polar-oriented Al0.25Ga0.75N with Si3N4 overlayers, N vacancy (charge +1; 5.8 Å into the Al0.25Ga0.75N from the interface at the N face (000-1) of Al0.25Ga0.75N; nearest its centre are Ga at 1.9 Å, Ga at 1.9 Å and Al at 2.0 Å) in a stack / PBEsol on HSE06 geometries (remark: atoms' shifts narrowly missed their lab check; one small model of the interface) / defect-induced N 1s core-level binding energy shift (initial-state approximation, single atom at 3.2 Å from the defect centre, 2nd highest in value of 3 groups there): 0.31 eV / initial-state N 1s BE shift due to the defect for the atom with the highest of 3 distinct values 3.2 Å from its center: 0.37 eV / initial-state shift in the 1s binding energy of one nitrogen atom caused by the defect centered 3.3 Å away: 0.26 eV / initial-state shift in the 2p binding energy of one gallium atom caused by the defect centered 3.3 Å away: 0.23 eV
TiN(001)–amorphous SiO2–TiN(001) junction with O added at an areal density of 1.7 nm⁻², La on Si's site (2.9 Å into the amorphous SiO2 from the electrode's outer plane; nearest its centre are La at 0.0 Å, O at 2.2 Å and O at 2.3 Å) in a stack / PBEsol on r2SCAN geometries (remark: atoms' shifts narrowly missed their lab check; one small model of the interface; atoms move off their sites) / initial-state shift in the 1s binding energy of one nitrogen atom caused by the defect centered 3.7 Å away: -0.19 eV / initial-state shift in the 2p binding energy of one silicon atom caused by the defect centered 3.7 Å away: -0.26 eV / initial-state shift in the 1s binding energy of one oxygen atom caused by the defect centered 3.7 Å away: 0.35 eV / initial-state shift in the 2p binding energy of one titanium atom caused by the defect centered 3.8 Å away: -0.07 eV